Within r²SCAN+D3(BJ), ScInN2 [R-3m] is found to have a volume of 12 Å³ per atom.

Cu_Zn in ZnCdMg2S4 [I-42m] (under +1.2% of biaxial strain in the (001) plane, 1 in 4) was studied in DFT (LDA), where its net spin moment of the cell equals 0.953 μB and its largest spin moment on one atom equals 0.324 μB.